Simulation summary

HoPdSb (F-43m)
functional: r2SCANh
formation energy: -1.34 eV per atom

Y6N5 (C2/m)
functional: DFT-r2SCAN
formation energy: -1.77 eV per atom